DFT results

As3Ge3K in #62 by r2SCANh -> net magnetic moment μ 0.00 Bohr magnetons per atom
CrF6Hf in #139 by r2SCAN+U -> net magnetic moment μ 0.00 Bohr magnetons per atom